compound	space group	case	method	remark	formation energy from the elements [eV atom⁻¹]
CuAu-type InGaAs2	-	-	rSCAN	doubtful: it includes the strain energy of another functional's geometry	-0.4
PbSnS3	R3m, No. 160	-	rev-vdW-DF2	-	-0.5
K3RbNa4Se4	P-43m	-	GGA-PBEsol	-	-1.0
ScGe2SbS5	P3m1	-	LDA	doubtful: it includes the strain energy of another functional's geometry	-0.8
Mg3GeO4	Cm, No. 8	-	LDA	doubtful: it includes the strain energy of another functional's geometry	-2.3
GeNb2O6	R3, No. 146	-	GGA-PBEsol	-	-2.4
HfTi3Ge4Si4	C2, No. 5	-	GGA-PBE	doubtful: it includes the strain energy of another functional's geometry	-0.5
Al3Ga3N4Sb2	Amm2, No. 38	-	PBE+D3(BJ)	-	-0.2
InAl5	C2/m, No. 12	-	SevenNet-0 (machine-learned potential)	doubtful: it relaxed to a cell whose proportions differ from the given one's by over 8%	0.1
Au3In4Sn2	P-3m1, No. 164	P-3m1 atomic arrangement with 67% mixed pairs	GGA-PBEsol	-	-0.2
Mg7Sn	P-6m2	-	PET-OMAD-S (machine-learned potential)	-	-0.1
ScAlN2	P3m1, No. 156	-	PET-OMat-S+D3(BJ) (machine-learned potential)	-	-1.6